V_O plus 2 N replacing 2 neighboring O, near the a-HfO2/a-In2O3 heterointerface, within non-crystalline In2O3, 1.3 Å from interface no. 1 | HISS (remark: one site in one model; the defect moves or rebonds away from this site; an unsure charge correction; the same calculation in HSE06 missed its lab check) | transition level above valence band of amorphous In2O3 (+6/+5): 1.95 eV